{"formula": "TiFeIrGa", "sg": "F-43m", "xc": "r2SCAN", "E_f [eV/atom]": -0.60}
{"formula": "PbCuScS3", "sg": "Cmcm", "xc": "HSE06", "theoretical band-gap energy [eV]": 2.05}
{"formula": "thallium indium diselenide", "sg": "Fd-3m", "xc": "r2SCAN", "E_f [eV/atom]": -0.60}
{"formula": "CaBi3Ge3Sb5O24", "sg": "P3", "xc": "r2SCAN", "E_f [eV/atom]": -1.72}
{"formula": "FeF4", "sg": "Fdd2", "xc": "r2SCAN+U", "K0 [GPa]": 33}
{"formula": "PbSb2O6-type calcium metaantimonate", "xc": "r2SCAN", "ρ_calc [g/cm3]": 5.23, "signed distance to the hull of all other phases (positive above) [meV per atom]": -79, "cohesive energy Ec [eV/atom]": 4.73}
{"formula": "Hg3GeTe5", "sg": "C2221", "xc": "HSE06", "theoretical band-gap energy [eV]": 0.89}
{"formula": "Bi8SiF6", "sg": "I4mm", "xc": "HSE06", "double refraction at 193 nm calculated from HSE06 hybrid-functional bands": 0.068, "HSE06 refractive index at 193 nm": 0.92}
{"formula": "Pt2HfO6", "sg": "Pmn21", "xc": "r2SCAN, Reuss's bound at 300 K", "r2SCAN Reuss-averaged bulk modulus at room temperature [GPa]": 221.5}
{"formula": "HoScHg (201) surface", "sg": "Pnma", "xc": "PBEsol", "WF [eV]": 3.36}
{"formula": "Mg6Zn3Ga", "sg": "P63mc", "xc": "r2SCAN", "G [GPa]": 29, "Young's modulus [GPa]": 74}
{"formula": "Bi12WMo3Te2O36", "sg": "P1", "xc": "PBEsol", "ρ_calc [g/cm3]": 8.70}
{"formula": "HgCdTe2", "sg": "P-4m2", "case": "(112) surface", "xc": "r2SCAN+rVV10", "surface energy γ [J/m²]": 0.31}
{"formula": "CaInTe2", "sg": "P-3m1", "xc": "vdW-DF-cx", "magnetic moment per atom [μB per atom]": 0.00}
{"formula": "CuBS2", "sg": "I-42d", "case": "carriers: holes", "xc": "full matrix elements in PBEsol, on HSE06's bands", "mobility of holes computed using the full matrix elements [cm²/Vs]": 330}
{"formula": "ZrCuPS", "sg": "Pnma", "xc": "r2SCAN", "E_f [eV/atom]": -1.11}
{"formula": "CuGa2AsS2", "sg": "I-4m2", "xc": "HSE06", "volume per atom [Å^3/atom]": 20.3}
{"formula": "Mn7IrO16", "sg": "Cmmm", "xc": "r2SCAN+U", "K0 [GPa]": 234}
{"formula": "YRh4Cd", "sg": "P63mc", "xc": "r2SCAN", "ρ_calc [g/cm3]": 10.09, "cohesive energy Ec [eV/atom]": 4.99, "N(EF) [per eV per atom]": 0.47}
{"formula": "Ni4Bi3 (111) surface", "sg": "Cmcm", "case": "nonmagnetic calculation", "xc": "r2SCAN+rVV10", "WF [eV]": 4.08}
{"formula": "In4Te7Se3", "sg": "Pm", "xc": "r2SCAN+rVV10", "volume per atom [Å^3/atom]": 32.2}
{"formula": "CaSnWO6", "sg": "P312", "xc": "HSE06", "theoretical minimum direct energy gap [eV]": 4.28}
{"formula": "Zr2H3Se", "sg": "P63/mmc", "xc": "r2SCAN", "E_f [eV/atom]": -0.68}
{"formula": "lead(II) selenide", "sg": "R-3m", "xc": "rev-vdW-DF2", "magnetic moment per atom [μB per atom]": 0.00}
{"formula": "chalcopyrite BeSiAs2 (110) surface", "xc": "r2SCAN", "VBM depth below vacuum [eV]": 5.45}
{"formula": "AuGa2", "sg": "Fm-3m", "xc": "r2SCAN", "root-mean-square Fermi speed ⟨v_F²⟩^(1/2) [10⁵ m/s]": 12.39, "plasma frequency for light polarized along a [eV]": 7.81, "plasma frequency along the b axis [eV]": 7.81, "plasma frequency along the c axis [eV]": 7.81}
{"formula": "copper cobaltite (110) surface", "sg": "I41/amd", "xc": "r2SCAN", "surface energy γ [J/m²]": 1.64}
{"formula": "gallium(II) selenide", "sg": "Pnnm", "xc": "r2SCAN+rVV10", "magnetic moment per atom [μB per atom]": 0.00}
{"formula": "indium(III) phosphide", "xc": "HSE06", "HSE06 Fermi surface complexity factor for electrons": 0.9, "minimum eigenvalue of the electron effective mass tensor at the HSE06 level [mₑ]": 0.10, "me* (HSE06, heaviest direction) [mₑ]": 0.10, "assured electron complexity factor (HSE06)": 0.9, "assured electron DOS mass mde calculated with the HSE06 hybrid functional [mₑ]": 0.09, "minimum vertical separation between the two lowest conduction bands near the CBM (HSE06, up to 5 eV) [eV]": 3.07}
{"formula": "Si6BAs", "sg": "R3m", "xc": "r2SCAN, at 300 K with vibrations", "V(300 K) from r2SCAN with phonon contributions [Å^3/atom]": 18.47}
{"formula": "marcasite-type ruthenium ditelluride", "sg": "Pnnm", "case": "temperature: 300", "xc": "r2SCAN", "lattice thermal conductivity along the most conductive direction at room temperature (BTE, r2SCAN) [W/(m·K)]": 26.45, "average LTC at room temperature excluding isotope scattering, from r2SCAN Boltzmann transport calculations [W/(m·K)]": 26.89, "4-phonon to total scattering rate ratio for heat-carrying modes (phonon BTE, r2SCAN, 300 K) [%]": 4.2, "phonon mean-free-path at a normalised accumulated thermal conductivity of 0.5 at room temperature (Peierls–Boltzmann equation, r²SCAN) [nm]": 73.0, "BTE-calculated LTC along the a axis at room temperature using r2SCAN [W/(m·K)]": 22.56, "lattice contribution to the thermal conductivity along b at room temperature (Boltzmann transport, r2SCAN meta-GGA) [W/(m·K)]": 21.11}
{"formula": "SrNbO3 (001) surface", "sg": "Imma", "xc": "r2SCAN", "surface energy γ [J/m²]": 1.44}